With rev-vdW-DF2, we obtain for (CH$_{3}$)$_{3}$CNH$_{2}$ adsorbed on Ru(0001) already carrying 2.0 CH$_{2}$CHCHCH$_{2}$ adsorbates per square nanometre (slab area 1.02 × 10⁻¹⁴ cm² per cell) a shortest bond from adsorbate N to surface Ru of 2.28 Å, a longest C-C bond length within the adsorbate of 1.54 Å and a C-N bond length within the adsorbate of 1.50 Å.